DFT results

Within r²SCAN, substitutional S_Ti at the coincidence-site interface of C54-structure TiSi<sub>2</sub>(001) with wurtzite-structure AlN(000-1) terminated by N (replacing Ti at a distance of 1.2 Å from the interface plane, one solute per 0.79 nm², 4:9 surface-cell ratio, relative rotation 0.1°, AlN under 2.5% and 1.9% strain, lattice constants a < b < c) (remark: not checked against measurements; an idealized interface, with no sites tried inside the AlN) is found to have a segregation energy from substitutional solution in the TiSi<sub>2</sub> bulk (negative when the solute is bound) of -1.89 eV.

Mg substituting for Ti at the (131) twin boundary in C54 TiSi2 (substituting for Ti 0.4 Å from the boundary plane, one solute atom per 0.73 nm², with a the shortest axis and c the longest) was studied in r²SCAN (remark: not checked against measurements), where its segregation energy from substitutional solution in the TiSi<sub>2</sub> bulk (negative when the solute is bound) equals -0.13 eV.

Within r²SCAN, substitutional Sb on a Si site at the C54 TiSi<sub>2</sub>(001)/Ti-terminated TiN(111) coincidence interface (substituting on the most compressed Si site, one solute atom per 1.38 nm², matched at 7:19 surface cells, rotated by 4.2°, TiN strained by -3.1% and -3.6%, with a the shortest axis and c the longest) (remark: not checked against measurements; an idealized interface, with no sites tried inside the TiN; may not be fully relaxed; the host has moments that may be an artifact; the interface was relaxed in a higher electronic state) is found to have a segregation energy from substitutional solution in the TiSi<sub>2</sub> bulk (negative when the solute is bound) of 0.03 eV.